According to PBEsol, CsMg₄SbBi₂ in P4/mmm, no. 123 has a lowest optical phonon at the zone centre (negative if imaginary) of 42.41 cm⁻¹.